Simulation summary

| Crystal | Case | Method | Remark | 1-sigma scatter of the In 3d core-electron binding energy shift (ΔCEBE) across 15 sites where the atom concerned is indium [eV] |
|---|---|---|---|---|
| amorphous In-Zn-O with In:Zn = 1:1 | metal atom (of those within 4 Å) whose 1s level changes most at an O vacancy (charge +2) | HSE06 ΔSCF on r2SCAN geometries | not checked against measurements; a learned potential made the glass; some sites aren't minima in HSE06; some sites include a lasting rearrangement of the glass | 0.31 |